First-principles data

Formula & Symmetry & System & Method & Remark & Result \\
\hline
gaseous TeO2Br & - & name: bromodioxotellurium & r2SCAN-D4//ωB97X-D3(BJ) & not checked against measurements & ionization energy without geometry relaxation 10.60 eV; IE_ad (rearranged cation structure) 9.61 eV; EA_v 3.82 eV; adiabatic electron affinity 4.19 eV; anion VDE 4.31 eV \\
NH$_3$* + Cl* → NH$_2$* + HCl* on CoSi$_2$(110) (Co/Si termination) & - & - & harmonic transition-state theory on r2SCAN+rVV10//rev-vdW-DF2 & the same calculation in rev-vdW-DF2 missed its lab check on barriers & log10 of the forward rate constant in site⁻¹ s⁻¹ at 200 °C and unit coverages -0.4; log10 of the forward rate constant in site⁻¹ s⁻¹ at 300 °C and unit coverages 1.8; log10 of the forward rate constant in site⁻¹ s⁻¹ at 400 °C and unit coverages 3.4; log10(k$_{rev}$/s⁻¹) at 300 °C, per site at unit coverages 8.0 \\
Ce-alloyed polar Pca2₁ HfO$_2$ with Ce on 25% of cation sites & - & stress-free, one quasi-random Hf24Ce8O64 cell, single domain, axis 1 the long one and 3 along the polarization as counted from fluorite & r2SCAN+rVV10 & not checked against measurements & elastic constant C$_{11}$ 345 GPa; elastic constant C$_{22}$ 391 GPa; elastic constant C$_{33}$ 382 GPa; elastic constant C$_{23}$ 147 GPa; elastic constant C$_{13}$ 127 GPa; elastic constant C$_{12}$ 151 GPa \\
bare tungsten(110) & - & reaction Mo(NtBu)2(NMe2)2 → Mo(NtBu)2(NMe2)* + NMe2* (Mo(NtBu)2(NMe2)2 = bis(tert-butylimido)bis(dimethylamido)molybdenum) at a full inhibitor layer of butanethiol (bound by BuSH → C4H9* + S* + ½ H2; 2.7 per nm²), 1.48 nm² cell & rev-vdW-DF2//r2SCAN+rVV10 & not checked against measurements; an unconfirmed saddle; the inhibitors move aside, over an unknown barrier & apparent barrier (transition state vs. separated reactants) 1.03 eV; E$_a$ from the adsorbed state 1.77 eV; change in transition-state energy on inhibition, inhibited minus uninhibited, most favourable site on each surface 5.78 eV \\
grain-boundary Ag in fcc Cu (Σ17 symmetric tilt, (410) plane, [001] axis) & - & most stable site, one solute atom per 0.79 nm² & r2SCAN meta-GGA & - & distance from the Ag solute to the nearest Cu atom 2.65 Å; Bader charge of solute Ag -0.02 e; Voronoi polyhedral volume of the Ag solute atom 15.2 Å³ \\
ScNi$_4$Sn & F-43m, no. 216 & r2SCAN structure & r2SCAN meta-GGA & - & G/A (ballistic) across (001) 0.477 ×10¹⁵ S/m²; G/A (ballistic) across (110) 0.508 ×10¹⁵ S/m²; G/A (ballistic) across (111) 0.517 ×10¹⁵ S/m² \\
RhI_ads → Rh_ads + I_ads on the (111) surface of rhodium & - & - & optB88-vdW//rev-vdW-DF2 & the same calculation in rev-vdW-DF2 missed its lab check & activation barrier relative to the adsorbed reactant 0.16 eV \\
Si(SiH$_3$)(SnH$_3$)(OH)-H + HO$_2$⁻ reaction (Si-H oxidation in water, cluster model of SiGeSn) & - & 3 further explicit waters, etchant at 1 mol/L, multistep oxidation & ωB97M-V/SMD//B3LYP-D4 & this method missed its lab check & electronic energy of the pre-reaction complex with respect to the separated reactants -68.5 kJ/mol; electronic energy of the first transition state (Si-O bond formation) relative to the separated reactants -47.7 kJ/mol; electronic energy of the intermediate adduct with respect to the isolated reactants -66.0 kJ/mol; product complex (PC) electronic energy relative to infinitely separated reactants -511.0 kJ/mol \\
an O vacancy near the interface of amorphous HfO2 on amorphous InGaZnO4 & - & 6.4 Å into the amorphous InGaZnO4 from interface 1, at a site bonded to 1 Ga + 2 In + 1 Zn & HSE06 hybrid DFT & one site in one model; one charge is only metastable; the glass itself may hold the carrier; the defect moves or rebonds away from this site; not converged with the cell's size; a lower structure may be missing; this method missed its lab check; includes rebonding & ΔQ (+2/0) 26.5 amu^½ Å \\
the gas-phase reaction SiMe(OMe)3 → SiHMe(OMe)2 + HCHO & - & - & transition-state theory on ωB97M-V//PBE0-D3(BJ) & not checked against measurements & log10(k∞/s⁻¹) at 200 °C -21.4; log10(k∞/s⁻¹) at 300 °C -15.4; log10(k∞/s⁻¹) at 400 °C -11.2 \\
non-polar orthorhombic (Pbcn) HfO2 with Al on 6.25% of the cation sites and compensating vacancies on 1.56% of the O sites, with the dopants filling adjacent cation planes in turn, normal to the polar phase's b axis & - & stress-free, Hf30Al2O63 cell & r2SCAN+rVV10 & - & Bader charge of Al (average) 2.60 e; Bader charge of Hf (average) 2.73 e; Bader charge of O (average) -1.38 e \\
rhodium aluminide & Pm-3m, no. 221 & $\mathrm{Cl_{i}}$ diffusion, under 1 bar of Cl2, as if the solution stayed dilute and no compound formed & r2SCAN+rVV10 + harmonic transition-state theory on rescaled r2SCAN geometries and vibrations & not checked against measurements; the small cell strains the interstitial, raising its energy; the small cell strains the saddle, raising its energy & log10 permeability in atoms/(m·s) at 100 °C -84.9; log10 permeability in atoms/(m·s) at 400 °C -39.1; log10 permeability in atoms/(m·s) at 800 °C -17.9 \\
ordered Hf$_{0.5}$Zr$_{0.5}$O$_2$ & Pc, no. 7 & Ge substitutional on Hf (GeHf), polar orthorhombic phase, Hf and Zr in alternate (001) planes, charge -1, spin 1/2, about C1 symmetry, nucleus: Zr with 7 O at 2.06 to 2.29 Å, 3.45 Å from the atom with the most spin & r2SCAN on HSE06 geometries & this charge is never the stable one; the sign means little, as η is near 1 & ⁹¹Zr nuclear quadrupole coupling constant (NQCC) 18.4 MHz \\
substitutional N on the O site in amorphous In-Zn-O (In:Zn = 2:1) & - & at an O site originally bonded to In at 2.05 Å, In at 2.11 Å, In at 2.13 Å & HSE06 (relaxed in HSE06) & a learned potential made the glass; not checked against measurements, and a related check on crystals missed; one site in one model & transition level ε(1+/0) measured down from the CBM 0.71 eV; transition level ε(0/1−) measured down from the CBM 0.39 eV; transition level ε(1+/1−) measured from the VBM 1.50 eV; transition level ε(1+/0) measured from the VBM 1.34 eV; transition level ε(0/1−) measured from the VBM 1.66 eV \\
wurtzite AlN alloyed with Zn and Hf at 16.7% and 16.7% of the cation sites, respectively & - & (0001) film at -3% biaxial strain, one quasi-random Al32Zn8Hf8N48 cell, single domain & r2SCAN+rVV10 & not checked against measurements & elastic constant C$_{11}$ 351 GPa; elastic constant C$_{12}$ 170 GPa; elastic constant C$_{13}$ 129 GPa; elastic constant C$_{33}$ 337 GPa; elastic constant C$_{44}$ 77 GPa \\
gas-phase dissociative electron attachment e⁻ + HfF(NMe2)2 → HfF(NMe2)⁻ + NMe2 & - & - & ωB97M-V//ωB97X-D3(BJ) & not checked against measurements & E$_{th}$ (thermochemical, 0 K) 3.41 eV \\
electron-impact dissociative attachment of PbCl$_3$ gas forming PbCl$_2$ and Cl⁻ & - & - & ωB97M-V//ωB97X-D3(BJ) & not checked against measurements & E$_{th}$ (thermochemical, 0 K) -2.51 eV \\
Pd(110) substrate with a pseudomorphic Ta coating & - & - & rev-vdW-DF2 & the same calculation in r2SCAN+rVV10 missed its lab check on wetting & formation energy per atom of monolayer 1 relative to the unstrained bulk metal (negative = wetting) 0.00 eV; incremental formation energy per atom of layer 2 vs. unstrained bulk metal 0.10 eV; incremental formation energy per atom of layer 3 vs. unstrained bulk metal 0.06 eV; formation energy of the first monolayer per unit area, from the bulk metal and the bare substrate -0.01 J/m2; energy released per atom on forming the first monolayer from free gas-phase atoms (positive if exothermic) 8.26 eV; energy of the substrate-capped first monolayer relative to the uncapped overlayer, per film atom -1.30 eV \\
intermediate in the aqueous oxidation of the Ge-H bond of GeH(GeH3)F-H (a cluster model of germanium) by peracetic acid & - & 3 further explicit waters, etchant at 1 mol/L, multistep oxidation; at this point: adduct & ωB97M-V/SMD//B3LYP-D4 & - & Wiberg bond index (WBI) for the Ge-H bond to the departing group 0.94; IAO atomic charge at the Ge centre 0.71 e; net atomic charge of the leaving H from IAO population analysis -0.09 e; bond order (Wiberg) of the new Ge–O linkage 0.20 \\
TS for the homogeneous vapor-phase exchange of ligands that converts SiF$_4$ and AlH$_3$ into SiHF$_3$ and AlH$_2$F & - & singlet path & ωB97X-D3(BJ) & - & breaking silicon–fluorine bond distance 1.80 Å; MBO of the breaking Si–F bond 0.63; breaking aluminum–hydrogen bond distance 1.73 Å; MBO of the breaking Al–H bond 0.44; length of the forming Si–H bond 1.64 Å; Si–H Mayer bond order (forming bond) 0.52 \\
bare Mo(110) & - & reaction Mo(CO)6 → Mo(CO)5* + CO* at a full inhibitor layer of (dimethylamino)trimethylsilane (bound by SiMe3(NMe2) → SiC5H14N* + ½ H2; 2.0 per nm²), 1.54 nm² cell & optB88-vdW//r2SCAN+rVV10 & not checked against measurements; from a constrained structure, not a true saddle; the inhibitors move aside, over an unknown barrier; the top may be a constrained point on the way into the layer & apparent barrier (transition state vs. separated reactants) 0.40 eV; change in transition-state energy on inhibition, inhibited minus uninhibited, most favourable site on each surface 4.72 eV \\
the aqueous conversion of [Sn(C2H3N3)(H2O)3]²⁺ (distorted seesaw, singlet, ligand bound by 1 ring N, protonated at ring N) to [Sn(C2H3N3)(H2O)4]²⁺ (square pyramidal, singlet, ligand bound by 1 ring N, protonated at ring N) & - & balanced by liquid water; ligand, in any protonation state: 1,2,4-triazole & r2SCAN-D4/SMD//B3LYP-D4 with no outer waters & not checked against measurements & ΔG°(25 °C) 3.4 kJ/mol \\
complex of one oxygen vacancy and 2 fluorine atoms near the a-Al$_2$O$_3$/a-InGaZn$_4$O$_7$ interface & - & 1.0 Å into the amorphous InGaZn4O7 from interface 1 & HISS & one site in one model; a lower structure may be missing; not checked against measurements & E$_b$ relative to 2 free F atoms (positive if bound), E$_F$ at the VBM of a-InGaZn$_4$O$_7$ 3.38 eV; total binding energy with respect to 2 isolated F atoms (positive = stable), Fermi level at the middle of the a-InGaZn$_4$O$_7$ band gap 6.77 eV \\
amorphous InGaZnO_x (In/Ga/Zn molar ratio 1/1/2) & - & O atom (bonded to 1 In, 1 Ga and 1 Zn; to 1 In, 1 Ga and 2 Zn without the defect; 1.81 Å from the defect) at an O vacancy holding two H (charge +2; as one H on metal and a hydroxyl; the missing O was bonded to 1 In, 1 Ga and 2 Zn; nearest metals In at 2.0 Å, Zn at 2.2 Å, Zn at 2.4 Å, Ga at 2.6 Å and Zn at 3.5 Å) & LAK on r2SCAN geometries & such values missed their lab check; a learned potential made the glass; includes a lasting rearrangement of the glass & ¹⁷O quadrupole coupling constant (C_Q) 2.99 MHz \\
sliding parallel H-MoTe$_2$ bilayer (initial stacking AbA BcB, final stacking AbA CaC) & - & under a vertical pressure of 2 GPa, sites lettered from the bottom, anions in capitals & r2SCAN+rVV10 & not checked against measurements & monolayer (1L) 2D stiffness C11 90.9 N/m; monolayer (1L) 2D stiffness C12 20.8 N/m \\
the gas-phase dissociative electron attachment e⁻ + SbCl → Sb + Cl⁻ & - & - & r2SCAN-D4//ωB97X-D3(BJ) & not checked against measurements & E$_{th}$ (thermochemical, 0 K) -0.35 eV \\
ceria (CeO2) & Fm-3m & W on Ce's site & r2SCAN with HSE06 band edges + a polaron self-interaction correction & such peaks were too low in GaN & E$_{em}$ (radiative h⁺ capture, initial charge +1) 2.65 eV \\
wurtzite zinc oxide & P6$_3$mc, no. 186 & P substitutional on O (PO) & HSE06 hybrid DFT & this charge state isn't settled & nearest-neighbor P-O distance (charge state +5) 1.58 Å; displacement of P from the lattice site in charge state +5 1.63 Å; nearest-neighbor P-O distance (charge state +4) 1.57 Å; displacement of P from the lattice site in charge state +4 2.04 Å; nearest-neighbor P-O distance (charge state +3) 1.65 Å; displacement of P from the lattice site in charge state +3 1.46 Å \\
amorphous InGaZnO_x (In/Ga/Zn molar ratio 3/1/2) & - & O atom (bonded to 4 In at 2.11 to 2.36 Å), defect-free, quenched sample 6 & HSE06 on r2SCAN geometries & such values missed their lab check; a learned potential made the glass & ¹⁷O quadrupole coupling constant (C_Q) 1.49 MHz \\
freestanding (10-10)-oriented α-Al$_2$O$_3$ (corundum structure, R-3c) film 12 cation layers thick & - & indexed on a 4.8 × 4.8 × 13.0 Å cell, with 2 × (O added as a peroxide) on each face per 62 Å² cell & r2SCAN on r2SCAN+rVV10 geometries & not checked against measurements & surface energy γ (mean of both faces, relative to the crystal and free O2 at 0 K) 2.24 J/m2; excess energy over the bulk corundum-type α phase (space group R-3c) and isolated O$_2$ at 0 K 358.9 meV per cation; adsorption energy per O atom as peroxide, relative to the bare film and O$_2$ (negative if favorable) -0.305 eV; magnitude of the vacuum-level step across the film 0.00 eV \\
intermediate in the aqueous oxidation of the Si-Ge bond of SiH2(GeH3)-GeH3 (a cluster model of SiGe) by H2O2 & - & 3 further explicit waters, etchant at 1 mol/L, multistep oxidation; at this point: adduct & B3LYP-D4/C-PCM & - & Si–Ge distance to the leaving group 2.406 Å; Si–O distance to the incoming group 2.078 Å; angle between the newly formed bond and the leaving-group bond 83 deg \\
a-InZnO (In:Zn = 1:3) & - & In atom (bonded to 5 O at 2.09 to 2.16 Å), defect-free, quenched sample 2 & r2SCAN meta-GGA & such values missed their lab check, which had only other elements; a learned potential made the glass & C_Q(¹¹⁵In) 137 MHz; quadrupole asymmetry parameter η 0.41 \\